DFT results

Compound & Symmetry & Case & Method & Atomic volume [A^3/atom] \\
\hline
trigonal Zn6S3Se2Te & P3m1, no. 156 & ε_biax = -0.75% in the (0001) plane & Stillinger-Weber (force field) & 22.3 \\